r2SCAN+rVV10 gives the band of the Si-O stretch of OH bonded to Si (mixed with the bend of OH bonded to Si; motion of the slab's own bonds; one mode per cell) at the reacting site before the step Hf-O-H* + Ti(OMe)4 → Hf-O-Ti(OMe)3* + MeOH (earlier: HfCl4 binds at O-H and loses Cl as HCl, then H2O replaces the grafted group's Cl with OH, releasing HCl (three times)) on hydroxylated (101) face of α-cristobalite SiO2 with 4.9 OH nm⁻² present as single silanols (supercell cross-section 1.6 nm²) (remark: such values missed their lab check in r2SCAN+rVV10) a harmonic vibrational wavenumber ν̃ of 934 cm^-1.